First-principles data

compound & space group & method & average QTAIM atomic volume of Li [Å3] & average QTAIM atomic volume of Mg [Å3] & average QTAIM atomic volume of Hg [Å3] & average QTAIM atomic volume of F [Å3] \\
\hline
Li2MgHgF8 & Cmmm & r2SCAN meta-GGA & 3.0 & 4.5 & 14.2 & 14.2 \\